Simulation summary

Formula & Space group & Theory & Result \\
\hline
terbium iridium germanide TbIrGe & Pnma, orthorhombic & r2SCAN meta-GGA & reflectance (450 nm) 41 %; reflectance (550 nm) 42 %; reflectance (633 nm) 41 %; reflectance (650 nm) 42 % \\
potassium calcium technetium oxide K3Ca2TcO6 & C2/m, monoclinic & r2SCAN meta-GGA & distance to the next valence band of its spin 0.04 eV \\
FeCu2YSr2O7 & Ima2, orthorhombic & r2SCAN+U & energy of formation -2.34 eV per atom \\
Li6CrI8 & I4/mmm & r2SCAN+U+rVV10 & energy above hull 7 meV/atom; density 4.39 g/cm³; formation energy with spin-orbit coupling -1.184 eV/atom \\